Crystal, Space group, Case, Theory, Specific surface energy [J/m2]
Pb4Zr3GeO12, R3m, (0001) surface, r2SCAN, 0.82
SnO, Pmn21, (010) surface, r²SCAN+rVV10, 0.19
Li-Ca-Sn compound LiCaSn, No. 187, (0001) slab, r2SCAN, 0.63
karrooite (MgO5Ti2), -, (100) slab, r2SCAN, 1.00
Ca3AlO (calcium aluminum oxide), No. 221, (100) slab, r2SCAN, 0.78
Ag2Ba3Si2Te8, No. 122, (103) slab, r²SCAN+rVV10, 0.50
As4PdSe8Tl2, No. 8, (100) slab, r²SCAN+rVV10, 0.21
GdFeNi4, Pmma, (101) surface, r2SCAN, 1.99
BiCuOSe, No. 129, (102) slab, r²SCAN+rVV10, 0.66
Co-Ga-Al compound CoGaAl, No. 62, "(111) slab, ISPIN = 1", r2SCAN, 1.66
AlIn3LiP3STe, No. 44, (010) slab, r²SCAN+rVV10, 0.71
WC-type SZr, -, (11-20) slab, r²SCAN+rVV10, 2.09
Ba3Bi2O (barium bismuth oxide), No. 55, (010) slab, r²SCAN+rVV10, 0.55
In2Sn, P-3m1, (10-13) surface, r²SCAN+rVV10, 0.37
Mg2Zr2(TeO6)(BO3)2, C2, (100) surface, r2SCAN, 1.38
ScIr2Al, Fm-3m, (210) surface, PBEsol, 2.53